DFT results

Calculations on TaWSe3Te in P3m1, trigonal (-1% axial strain in the [1-100] direction) with rev-vdW-DF2 yield a density of states within about 0.2 eV of the Fermi energy of 0.634 states/eV per atom, an E_strain of 1.027 meV per atom and a stress along the uniaxial loading direction (positive for tension) of -1.230 GPa.

With DFT-LDA, we obtain for Pt2Ni2GeSi3 in Pm, monoclinic (+2% biaxial strain parallel to (010), zero out-of-plane strain) a density of states within about 0.2 eV of the Fermi energy of 0.365 states/eV per atom.

Calculations on RhCo2Ni in Pmm2, orthorhombic (+2.4% axial strain in the [010] direction) with r2SCAN+rVV10 yield a density of states within about 0.2 eV of the Fermi energy of 0.805 states/eV per atom, an electron spin polarization in an energy window around E_F of -58.53 % and a maximum site-projected spin moment of 2.045 μ_B.

With revPBE, we obtain for B2 ZrRu a density of states within about 0.2 eV of the Fermi energy of 0.306 states/eV per atom and a mean Fermi speed of 6.997 10⁵ m/s.

With rVV10, we obtain for 1T-chromium diselenide (+2% axial strain in the [11-20] direction) a density of states within about 0.2 eV of the Fermi energy of 0.606 states/eV per atom, a mean Fermi speed of 3.674 10⁵ m/s, an electron spin polarization in an energy window around E_F of 65.96 %, a maximum site-projected spin moment of 2.433 μ_B, an E_strain of 2.073 meV per atom and a stress along the uniaxial loading direction (positive for tension) of 1.583 GPa.

With LDA (VWN), we obtain for Ag2CoAl in P3m1, trigonal a density of states within about 0.2 eV of the Fermi energy of 0.673 states/eV per atom, a mean Fermi speed of 3.841 10⁵ m/s and an electron spin polarization in an energy window around E_F of -34.29 %.

Calculations on rock-salt scandium monoselenide in Fm-3m, cubic with DFT (PBEsol) yield a density of states within about 0.2 eV of the Fermi energy of 0.586 states/eV per atom, a mean Fermi speed of 6.737 10⁵ m/s, a Voigt–Reuss–Hill shear modulus of 44.11 GPa, an E_VRH of 114.2 GPa, a C11 of 226.9 GPa and a C12 of 25.29 GPa.

With AM05, we obtain for Ni3Au in Pm-3m, cubic a density of states within about 0.2 eV of the Fermi energy of 1.730 states/eV per atom, a mean Fermi speed of 2.126 10⁵ m/s, an electron spin polarization in an energy window around E_F of -76.49 %, a Voigt–Reuss–Hill shear modulus of 76.74 GPa, an E_VRH of 204.8 GPa and a C11 of 257.2 GPa.

With optB86b-vdW, we obtain for Mn3Fe3Ga2 in C2/m, monoclinic (+2.4% biaxial strain parallel to (010), zero out-of-plane strain) a density of states within about 0.2 eV of the Fermi energy of 0.977 states/eV per atom, an electron spin polarization in an energy window around E_F of -2.28 % and a maximum site-projected spin moment of 2.060 μ_B.

With SCAN, we obtain for Ir2NiSi6 in Immm, orthorhombic a density of states within about 0.2 eV of the Fermi energy of 0.244 states/eV per atom.

Calculations on Ni2CuSn in F-43m, cubic (at p = 4.5 GPa) with DFT (PBEsol) yield a density of states within about 0.2 eV of the Fermi energy of 0.529 states/eV per atom and a mean Fermi speed of 6.407 10⁵ m/s.

Calculations on Sr2MnCoO6 in P4/mmm, tetragonal with DFT (PBEsol) yield a density of states within about 0.2 eV of the Fermi energy of 0.564 states/eV per atom, an electron spin polarization in an energy window around E_F of 11.27 % and a maximum site-projected spin moment of 2.282 μ_B.

With revPBE, we obtain for TaSi in Cmmm, orthorhombic a density of states within about 0.2 eV of the Fermi energy of 0.414 states/eV per atom and a mean Fermi speed of 8.220 10⁵ m/s.

Calculations on rock-salt ZrSe with PBEsol+SOC yield a density of states within about 0.2 eV of the Fermi energy of 0.768 states/eV per atom and a mean Fermi speed of 6.767 10⁵ m/s.

Calculations on a two-dimensional (2D) nanosheet of VWS2Se2 with DFT (PBE) yield a density of states within about 0.2 eV of the Fermi energy of 0.581 states/eV per atom.

With DFT (r2SCAN), we obtain for Ge2SiC in P-4m2 (+1% biaxial strain in the (100) plane) a density of states within about 0.2 eV of the Fermi energy of 0.048 states/eV per atom, an E_strain of 2.604 meV per atom and a ⟨σ_∥⟩ (tension positive) of 2.542 GPa.

With DFT-LDA, we obtain for HfZrN2 in P4/mmm a density of states within about 0.2 eV of the Fermi energy of 0.319 states/eV per atom and a mean Fermi speed of 9.877 10⁵ m/s.

With LDA+SOC, we obtain for Cd2C in Fm-3m, cubic a density of states within about 0.2 eV of the Fermi energy of 0.132 states/eV per atom.

With DFT (PBEsol), we obtain for RuRh in R-3m, rhombohedral ((11-20) biaxial strain, ε = -0.75%) (remark: doubtful: the average over energy may be far from the value at the Fermi level itself, and can even change the other way) a density of states within about 0.2 eV of the Fermi energy of 1.017 states/eV per atom.

Calculations on W3Ge2Si4 in Cm, monoclinic (+2.25% biaxial strain parallel to (001), zero out-of-plane strain) with DFT (PBE) yield a density of states within about 0.2 eV of the Fermi energy of 0.192 states/eV per atom, an E_strain of 21.35 meV per atom and a ⟨σ_∥⟩ (tension positive) of 10.13 GPa.

Calculations on yttrium nitride in Fm-3m, cubic (using the ScN cell parameters) with DFT (PBE) (remark: doubtful) yield a density of states within about 0.2 eV of the Fermi energy of 0.044 states/eV per atom.

Calculations on C15 TaCr2 with DFT (r2SCAN) yield a density of states within about 0.2 eV of the Fermi energy of 0.853 states/eV per atom.

Calculations on CsCl-type MgPd in Pm-3m with DFT (PBEsol) yield a density of states within about 0.2 eV of the Fermi energy of 0.428 states/eV per atom.

Calculations on ordered Ta0.5Nb0.5P in Imm2, orthorhombic with MS2 yield a density of states within about 0.2 eV of the Fermi energy of 0.165 states/eV per atom and a mean Fermi speed of 3.893 10⁵ m/s.